Computed values

We ran HSE on orthorhombic CsDyZnSe₃ (#63) (remark: 4f levels left out) and found that its calculated minimum vertical gap between the valence and conduction bands is 3.07 eV. We ran HSE on CsNaH2 (P63/mmc) and found that its calculated minimum vertical gap between the valence and conduction bands is 3.53 eV. When rhombohedral lead zirconium oxide (#161) is calculated with HSE, the calculated minimum vertical gap between the valence and conduction bands is 4.07 eV. When orthorhombic Rb₂NaOsO₆ (#42) is calculated with r²SCAN, the calculated minimum vertical gap between the valence and conduction bands is 1.50 eV. When rhombohedral LuAuO₂ (#166) is calculated with HSE, the calculated minimum vertical gap between the valence and conduction bands is 3.55 eV. We ran HSE on orthorhombic LiYTiO₄ (#57) and found that its calculated minimum vertical gap between the valence and conduction bands is 4.00 eV. When monoclinic EuGaPO₄ (#11) is calculated with r²SCAN, the calculated minimum vertical gap between the valence and conduction bands is 0.32 eV. When MgBe(BH4)4 (P-4) is calculated with r²SCAN+rVV10, the calculated minimum vertical gap between the valence and conduction bands is 6.21 eV.